Simulation summary

| crystal | case | theory | remark | total magnetization [Bohr magnetons] |
|---|---|---|---|---|
| one O atom on free-standing pristine monolayer 1H-WSe2 | at the transition state for passing through | r2SCAN+rVV10 | the highest hop lies on one face, not in the crossing | 0.00 |